formula	space group	functional	remark	E_f [eV atom⁻¹]
rhombohedral InAu2SbBi2	#160	mBEEF	doubtful: it includes the strain energy of another functional's geometry	-0.1